Computed values

1. Er2SiO4Se (space group Pbcm, orthorhombic): r2SCAN G-modulus 71 GPa, tensile modulus 180 GPa